First-principles data

non-crystalline InGaZnO4, O atom (of a hydroxyl; neighbours Ga at 1.89 Å (which has 5 O), In at 2.08 Å (5 O); H at 1.013 Å; 1.01 Å from the defect) at interstitial H (charge +1; as a hydroxyl; nearest metals Ga at 2.5 Å, In at 2.6 Å, In at 2.7 Å, In at 2.9 Å and Ga at 2.9 Å) | r2SCAN meta-GGA (remark: such values missed their lab check; a learned potential made the glass; includes a lasting rearrangement of the glass; the sign means little, as η is near 1) | ¹⁷O quadrupole coupling C_Q (eQV_zz/h) 3.66 MHz | ηQ 0.98